When Ga2N5Sc3 in C2/m, no. 12 is calculated with evGW0@r2SCAN, the calculated band gap is 2.27 eV.
When MgSe3TeZn3 in Amm2, no. 38 (+3% (001) biaxial strain) is calculated with DFT-LDA, the energy relative to the unstrained cell is 8.958 meV/atom and the mean in-plane stress, positive in tension is 1.897 GPa.